compound & case & functional & remark & result \\
\hline
amorphous Ga-Zn oxide (Ga:Zn = 1:5) & Zn atom (bonded to 5 O; 3.64 Å from the defect) at an O vacancy holding one H (charge +1; as H on metal; the missing O was bonded to 4 Zn; nearest metals Zn at 1.9 Å, Zn at 2.0 Å, Zn at 2.0 Å, Zn at 2.4 Å and Zn at 3.1 Å) & LAK on r2SCAN geometries & such values missed their lab check; a learned potential made the glass & ⁶⁷Zn quadrupolar coupling constant C_Q -13.1 MHz \\
amorphous multicomponent oxide with In, Ga and Zn cations in a mole ratio of 5:1:3 & Zn atom (bonded to 4 O; 3.84 Å from the defect) at an O vacancy holding two H (charge +2; as one H on metal and a hydroxyl; the missing O was bonded to 2 In, 1 Ga and 1 Zn; nearest metals In at 2.2 Å, Zn at 2.2 Å, In at 2.3 Å, Ga at 2.3 Å and In at 3.4 Å) & r2SCAN & such values missed their lab check; a learned potential made the glass & ⁶⁷Zn quadrupolar coupling constant C_Q -21.2 MHz; quadrupolar asymmetry parameter η$_Q$ 0.84 \\
non-crystalline Ga-Zn oxide of metal composition Ga:Zn = 2:1 & Zn atom (bonded to 4 O at 1.93 to 2.05 Å), defect-free, melt-quenched sample 6 & r2SCAN with semicore states & such values missed their lab check; a learned potential made the glass & ⁶⁷Zn quadrupolar coupling constant C_Q 33.0 MHz \\
non-crystalline Ga-Zn oxide of metal composition Ga:Zn = 1:1 & Zn atom (bonded to 4 O; 3.57 Å from the defect) at interstitial H (charge -1; as a hydroxyl; nearest metals Zn at 2.2 Å, Zn at 2.5 Å, Ga at 2.7 Å, Ga at 2.8 Å and Ga at 3.0 Å) & LAK on r2SCAN geometries & such values missed their lab check; a learned potential made the glass; metals trap two of the electrons & ⁶⁷Zn quadrupolar coupling constant C_Q 24.0 MHz \\
non-crystalline In-Zn oxide of metal composition In:Zn = 1:1 & Zn atom (bonded to 4 O; 3.69 Å from the defect) at an O vacancy (charge +2; the missing O was bonded to 1 In and 2 Zn; nearest metals Zn at 2.1 Å, Zn at 2.1 Å, In at 2.5 Å, In at 3.4 Å and Zn at 3.5 Å) & HSE06 on r2SCAN geometries & such values missed their lab check; a learned potential made the glass & ⁶⁷Zn quadrupolar coupling constant C_Q 24.7 MHz \\
amorphous multicomponent oxide with In, Ga and Zn cations in a mole ratio of 1:1:2 & Zn atom (bonded to 3 O and 1 H; to 4 O without the defect; 1.87 Å from the defect) at an O vacancy holding one H (charge +1; as H on metal; the missing O was bonded to 2 Ga and 1 Zn; nearest metals Ga at 1.7 Å, Zn at 2.1 Å, Ga at 2.4 Å, Zn at 3.5 Å and Zn at 3.6 Å) & HSE06 on r2SCAN geometries & such values missed their lab check; a learned potential made the glass & ⁶⁷Zn quadrupolar coupling constant C_Q 22.3 MHz \\
amorphous In-Zn oxide (In:Zn = 1:5) & Zn atom (bonded to 3 O; to 4 O without the defect; 1.80 Å from the defect) at an O vacancy (charge 0; the missing O was bonded to 4 Zn; nearest metals Zn at 1.7 Å, Zn at 1.8 Å, Zn at 1.9 Å, Zn at 2.1 Å and Zn at 3.2 Å) & r2SCAN & such values missed their lab check; a learned potential made the glass; it may ionize in a larger cell & ⁶⁷Zn quadrupolar coupling constant C_Q -9.1 MHz; quadrupolar asymmetry parameter η$_Q$ 0.52 \\
low-density a-InGaZnO$_4$ (ρ = 4.75 g/cm³) & Zn atom (bonded to 4 O; 2.56 Å from the defect) at an O vacancy with one H 4.1 Å away (charge +1; as H on metal; the missing O was bonded to 2 Ga and 1 Zn; the metals nearest to the vacant site are Zn at 2.0 Å, Ga at 2.5 Å, Ga at 3.3 Å, In at 3.6 Å and In at 3.7 Å) & r2SCAN & such values missed their lab check; a learned potential made the glass; includes a lasting rearrangement of the glass & ⁶⁷Zn quadrupolar coupling constant C_Q 29.7 MHz; quadrupolar asymmetry parameter η$_Q$ 0.73 \\
non-crystalline In-Zn oxide of metal composition In:Zn = 1:2 & Zn atom (with a share of the trapped electrons; neighbours O at 1.89, 2.05 and 2.07 Å; nearest metal In at 2.46 Å; 3.06 Å from the defect) at an O vacancy holding one H (charge -1; as H on metal; the missing O was bonded to 3 Zn; nearest metals Zn at 1.7 Å, Zn at 1.7 Å, Zn at 2.8 Å, Zn at 3.1 Å and In at 3.1 Å) & HSE06 on r2SCAN geometries & such values missed their lab check; a learned potential made the glass; it may ionize in a larger cell; metals trap two of the electrons, and in HSE06 such forms are almost never as stable as charge +1; includes a lasting rearrangement of the glass & ⁶⁷Zn quadrupolar coupling constant C_Q -26.3 MHz; quadrupolar asymmetry parameter η$_Q$ 0.59 \\
non-crystalline Ga-Zn oxide of metal composition Ga:Zn = 1:2 & Zn atom (bonded to 4 O; 3.79 Å from the defect) at an O vacancy holding two H (charge +2; as one H on metal and a hydroxyl; the missing O was bonded to 2 Ga and 1 Zn; nearest metals Ga at 1.9 Å, Ga at 1.9 Å, Ga at 2.9 Å, Zn at 3.0 Å and Zn at 3.3 Å) & r2SCAN & such values missed their lab check; a learned potential made the glass; the sign means little, as η is near 1 & ⁶⁷Zn quadrupolar coupling constant C_Q -16.1 MHz; quadrupolar asymmetry parameter η$_Q$ 0.92 \\
amorphous In-Zn oxide (In:Zn = 1:3) & Zn atom (bonded to 4 O at 1.95 to 2.16 Å), defect-free, quenched sample 5 & r2SCAN with semicore states & such values missed their lab check; a learned potential made the glass & ⁶⁷Zn quadrupolar coupling constant C_Q 27.1 MHz \\
amorphous In-Ga-Zn oxide (In:Ga:Zn = 2:1:2) & Zn atom (bonded to 4 O; to 5 O without the defect; 3.47 Å from the defect) at interstitial H (charge -1; as H on metal; nearest metals Ga at 1.6 Å, Ga at 1.9 Å, Zn at 3.1 Å, In at 3.1 Å and Ga at 3.4 Å) & HSE06 on r2SCAN geometries & such values missed their lab check; a learned potential made the glass; usually not the lowest form at this charge; includes a lasting rearrangement of the glass & ⁶⁷Zn quadrupolar coupling constant C_Q 24.0 MHz \\
amorphous multicomponent oxide with In, Ga and Zn cations in a mole ratio of 2:1:3 & Zn atom (bonded to 4 O and 1 H; to 4 O without the defect; 1.86 Å from the defect) at interstitial H (charge -1; as H on metal; nearest metals Zn at 1.7 Å, Zn at 1.8 Å, Zn at 1.9 Å, Ga at 3.5 Å and In at 3.5 Å) & HSE06 on r2SCAN geometries & such values missed their lab check; a learned potential made the glass; usually not the lowest form at this charge; includes a lasting rearrangement of the glass & ⁶⁷Zn quadrupolar coupling constant C_Q 23.0 MHz \\
amorphous multicomponent oxide with In, Ga and Zn cations in a mole ratio of 1:1:4 & Zn atom (with a share of the trapped electrons; neighbours O at 2.00, 2.07, 2.14 and 2.25 Å; nearest metal In at 2.65 Å; 2.74 Å from the defect) at interstitial H (charge -1; as a hydroxyl; nearest metals Ga at 2.4 Å, Ga at 2.6 Å, Ga at 2.6 Å, Zn at 2.7 Å and Zn at 2.8 Å) & HSE06 on r2SCAN geometries & such values missed their lab check; a learned potential made the glass; it may ionize in a larger cell; metals trap two of the electrons, and in HSE06 such forms are almost never as stable as charge +1; includes a lasting rearrangement of the glass & ⁶⁷Zn quadrupolar coupling constant C_Q -12.2 MHz; quadrupolar asymmetry parameter η$_Q$ 0.67 \\
amorphous multicomponent oxide with In, Ga and Zn cations in a mole ratio of 3:2:1 & Zn atom (bonded to 4 O at 1.87 to 2.03 Å), defect-free, melt-quenched sample 5 & r2SCAN with semicore states & such values missed their lab check; a learned potential made the glass & ⁶⁷Zn quadrupolar coupling constant C_Q 22.1 MHz \\
amorphous multicomponent oxide with In, Ga and Zn cations in a mole ratio of 5:1:6 & Zn atom (bonded to 4 O at 1.96 to 2.00 Å), defect-free, melt-quenched sample 6 & r2SCAN with semicore states & such values missed their lab check; a learned potential made the glass & ⁶⁷Zn quadrupolar coupling constant C_Q 16.9 MHz \\